Calculated properties

Calculations on gallium at the silicon position neighboring scandium at the silicon position in 4H-SiC (4H polytype, charge -1, spin 1/2, on the hexagonal site of Si and the quasi-cubic site of Si, about Cs symmetry, nucleus: Si with 4 C at 1.83 to 1.88 Å, 1.83 Å from the atom with the most spin, mean of 2 alike) with DFT-HSE06 (remark: the isotropic part lacks core polarization) yield an isotropic ²⁹Si hyperfine coupling a of 28.4 MHz and an axial ²⁹Si hyperfine coupling b (A∥ = a + 2b) of 0.51 MHz.

With DFT-HSE06, we obtain for a substitutional tellurium atom neighboring an interstitial fluorine atom in diamond cubic Si (Fd-3m, #227) (charge 0, spin 1/2, about C3v symmetry, nucleus: Si with 4 Si at 2.35 to 2.36 Å, 3.68 Å from the atom with the most spin, mean of 6 alike) (remark: the cell is far too small for this state; sensitive to the k-mesh; the isotropic part lacks core polarization) an isotropic ²⁹Si hyperfine coupling a of -12.8 MHz and an axial ²⁹Si hyperfine coupling b (A∥ = a + 2b) of -0.59 MHz.